DFT results

An F atom (bonded to 2 Hf of the surface) of reacted SiF4 (split into F3Si (on Hf and O) and F (on Hf)) on clean (001) face of HfO<sub>2</sub> in the monoclinic phase (adsorbed at an areal density of 0.95/nm²) was studied in PBEsol ΔSCF on r²SCAN+rVV10 geometries (remark: not checked against measurements; the surface is metastable, as it has a lower form; other products may be lower), where its core-level F 1s binding-energy shift (relative to F bonded to Si in gaseous SiF4) equals -3.94 eV. Within PBEsol ΔSCF on r²SCAN+rVV10 geometries, an F atom (bonded to S; F-S 1.65 Å; one of 2 alike) of intact adsorbed SF4 on Ir(111), with a quarter layer of O in fcc hollows (2×2) (coverage 0.98 per nm²) (remark: not checked against measurements; at best metastable, as a reacted form is lower) is found to have a core-level F 1s binding-energy shift (relative to F bonded to S in gaseous SF4, F-S 1.66 Å, after adding the adsorbate-free surface's work function) of -2.29 eV. An F atom (in F5W; bonded to W) of the adsorbed product of the step WF6 → WF5* + F* on clean TiN(100) surface (adsorbed at an areal density of 0.86/nm²) was studied in RPBE ΔSCF on r²SCAN+rVV10 geometries (remark: not checked against measurements; the program warned about the relaxation's electronic state; the product may have lower forms), where its core-level F 1s binding-energy shift (relative to F bonded to W in gaseous WF6, after adding the adsorbate-free surface's work function) equals -6.35 eV. Within PBEsol ΔSCF on r²SCAN+rVV10 geometries, an F atom (in F3Si; bonded to Si, and to Ga of the surface) of reacted SiF4 (split into F3Si (on Ga and O) and F (on Ga)) on bare β-Ga2O3(010) (coverage 0.73 per nm²) (remark: not checked against measurements; the surface is metastable, as it has a lower form; other products may be lower) is found to have a core-level F 1s binding-energy shift (relative to F bonded to Si in gaseous SiF4) of -0.84 eV. Within RPBE ΔSCF on r²SCAN+rVV10 geometries, an F atom (bonded to C) of intact adsorbed CF3 on clean Mo(110) (adsorbed at an areal density of 0.89/nm²) (remark: not checked against measurements) is found to have a core-level F 1s binding-energy shift (relative to F bonded to H in gaseous HF, after adding the adsorbate-free surface's work function) of -2.91 eV. Within PBEsol ΔSCF on r²SCAN+rVV10 geometries, an F atom (in F4HO2W; bonded to W; accepting 2 H bonds from O; one of 4 alike) of the adsorbed product of the step O-WF5* + H2O2 → O-WF4(OOH)* + HF (earlier: WF6 binds at O-H and loses F as HF) on α-cristobalite SiO<sub>2</sub>(101) slab with single (Q3) silanols at a coverage of 4.9 nm⁻² (adsorbed at an areal density of 0.61/nm²) (remark: not checked against measurements; the product may have lower forms) is found to have a core-level F 1s binding-energy shift (relative to F bonded to W in gaseous WF6) of -2.03 eV. An F atom (in F5Mo; bonded to Mo; F-Mo 1.84 Å; one of 3 alike) of reacted MoF6 (split into F5Mo (on O and Y) and F (on Y)) on pristine bixbyite-type Y<sub>2</sub>O<sub>3</sub>(111) (adsorbed at an areal density of 0.52/nm²) was studied in HSE06 ΔSCF on r²SCAN+rVV10 geometries (remark: not checked against measurements; other products may be lower; less sure, as electrons probably drifted into a level that the hole pulls down), where its core-level F 1s binding-energy shift (relative to F bonded to Mo in gaseous MoF6) equals -2.82 eV. An F atom (in C4F4; bonded to C; one of 4 alike) of reacted hexafluorobutadiene (split into 2 × F (on Al) and C4F4 (on Al)) on clean Al(111) (adsorbed at an areal density of 0.91/nm²) was studied in r²SCAN ΔSCF on r²SCAN+rVV10 geometries (remark: not checked against measurements; other products may be lower), where its core-level F 1s binding-energy shift (relative to F bonded to C in gaseous C4F6, a weighted mean over 6 such atoms, after adding the adsorbate-free surface's work function) equals -4.80 eV, its initial-state part of the F 1s shift (relative to F bonded to C in gaseous C4F6, a weighted mean over 6 such atoms, after adding the adsorbate-free surface's work function) equals -2.16 eV and its final-state (screening) part of the F 1s shift (relative to F bonded to C in gaseous C4F6, a weighted mean over 6 such atoms, after adding the adsorbate-free surface's work function) equals -2.64 eV. Within r²SCAN ΔSCF on r²SCAN+rVV10 geometries, an F atom (bonded to C; one of 2 alike) of intact adsorbed CHF3 on hydroxylated (-111) surface of monoclinic ZrO<sub>2</sub> with 4.5 bridging OH groups per nm² (adsorbed at an areal density of 0.75/nm²) (remark: not checked against measurements) is found to have a core-level F 1s binding-energy shift (relative to F bonded to C in gaseous CHF3) of -0.87 eV, an initial-state part of the F 1s shift (relative to F bonded to C in gaseous CHF3) of 0.29 eV and a final-state (screening) part of the F 1s shift (relative to F bonded to C in gaseous CHF3) of -1.16 eV. Within PBEsol ΔSCF on r²SCAN+rVV10 geometries, an F atom (bonded to As of the surface) of reacted XeF2 (split into Xe (with no bond to the surface), F (on Ga) and F (on As)) on clean GaAs(110) surface (adsorbed at an areal density of 0.74/nm²) (remark: not checked against measurements; other products may be lower) is found to have a core-level F 1s binding-energy shift (relative to F bonded to Xe in gaseous XeF2) of -2.16 eV. Within PBEsol ΔSCF on r²SCAN+rVV10 geometries, an F atom (bonded to 2 Rh of the surface) of reacted ClF3 (split into Cl (on Rh) and 3 × F (on Rh)) on bare Rh(111) (coverage 1.01 per nm²) (remark: not checked against measurements; other products may be lower) is found to have a core-level F 1s binding-energy shift (relative to F bonded to Cl in gaseous ClF3, a mean over 3 such atoms, after adding the adsorbate-free surface's work function) of -5.27 eV. An F atom (in F5W; bonded to W; F-W 1.83 Å; one of 2 alike) of reacted WF6 (split into F5W (on In and O) and F (on In)) on bare bixbyite In2O3(111) (coverage 0.56 per nm²) was studied in r²SCAN ΔSCF on r²SCAN+rVV10 geometries (remark: not checked against measurements; other products may be lower; less sure, as electrons probably drifted into a level that the hole pulls down), where its core-level F 1s binding-energy shift (relative to F bonded to W in gaseous WF6) equals -1.82 eV and its final-state (screening) part of the F 1s shift (relative to F bonded to W in gaseous WF6) equals -1.22 eV. Within PBEsol ΔSCF on r²SCAN+rVV10 geometries, an F atom (bonded to C; one of 6 alike) of intact adsorbed hexafluoroacetylacetone (enol) on pristine NiSi(010) in the Pnma setting with b as the smallest lattice parameter (adsorbed at an areal density of 0.89/nm²) (remark: not checked against measurements; the thin slab distorts; the surface is metastable, as it has a lower form) is found to have a core-level F 1s binding-energy shift (relative to F bonded to C in gaseous Hhfac, a mean over 6 such atoms, after adding the adsorbate-free surface's work function) of -1.97 eV. An F atom (bonded to S, and to Ru of the surface; one of 2 alike) of intact adsorbed SF4 on (2×2)-O/Ru(0001) (0.25 ML, hcp hollow) (adsorbed at an areal density of 0.99/nm²) was studied in PBEsol ΔSCF on r²SCAN+rVV10 geometries (remark: not checked against measurements; at best metastable, as a reacted form is lower; a bond of the surface opens), where its core-level F 1s binding-energy shift (relative to F bonded to S in gaseous SF4, F-S 1.66 Å, after adding the adsorbate-free surface's work function) equals -3.58 eV. An F atom (bonded to Cl, and to Mg of the surface; one of 2 alike) of intact adsorbed ClF3 on clean MgO(100) surface (adsorbed at an areal density of 0.71/nm²) was studied in PBEsol ΔSCF on r²SCAN+rVV10 geometries (remark: not checked against measurements; at best metastable, as a reacted form is lower; less sure, as electrons probably drifted into a level that the hole pulls down), where its core-level F 1s binding-energy shift (relative to F bonded to Cl in gaseous ClF3, F-Cl 1.71 Å) equals -3.30 eV. An F atom (bonded to Zn of the surface; accepting an H bond from O) of reacted NF3 (split into NO (with O from the slab, on O) and 3 × F (on Zn)) on hydroxylated (0001) surface of wurtzite ZnO with 5.6 bridging OH groups per nm² (adsorbed at an areal density of 0.92/nm²) was studied in HSE06 ΔSCF on r²SCAN+rVV10 geometries (remark: not checked against measurements; the slab has an unscreened polarization field; other products may be lower), where its core-level F 1s binding-energy shift (relative to F bonded to N in gaseous NF3) equals -8.06 eV.